Computed values

Within transition-state theory on rev-vdW-DF2//r2SCAN+rVV10, the reaction O-H* + HfI4 → O-HfI3* + HI at a full inhibitor layer of bis(dimethylamino)dimethylsilane (bound by SiMe2(NMe2)2 + H* → SiC4H12N* + C2H7N; 2.1 per nm²) on amorphous SiO2 with 4.1 OH per nm² (1.45 nm² cell, gas at 10 Pa) (remark: not checked against measurements; one patch of a glass that a learned potential made; the slab has a lower form; with estimated vibrations) is found to have a Arrhenius activation energy of the reaction from the adsorbed state (250 °C) of 0.49 eV, a log10 of the rate constant of the reaction from the adsorbed state in s⁻¹ (250 °C) of 8.4, a log10 of the reverse rate constant in s⁻¹ (250 °C) of 10.7 and a log10 of the reaction probability per collision (250 °C) of -7.5.
The reaction N-H* + CoCp2 → N-Co(C5H5)* + CpH (CoCp2 = bis(cyclopentadienyl)cobalt) on a-Si<sub>3</sub>N<sub>4</sub> with 4.3 NH<sub>2</sub>/nm² and 4.3 NH/nm² (1.16 nm² surface unit cell, gas-phase pressure of 10 Pa) was studied in transition-state theory on optB88-vdW//r2SCAN+rVV10 (remark: r2SCAN+rVV10 missed its lab check on sticking probabilities; a lower path may exist; a spin crossing wasn't calculated; its edge-sharing tetrahedra may be unusually reactive; one patch of a glass that a learned potential made; the slab has a lower form), where its Arrhenius activation energy of the reaction from the adsorbed state (250 °C) equals 1.24 eV, its log10 of the rate constant of the reaction from the adsorbed state in s⁻¹ (250 °C) equals -0.5, its log10 of the reverse rate constant in s⁻¹ (250 °C) equals 5.6 and its log10 of the reaction probability per collision (250 °C) equals -13.8.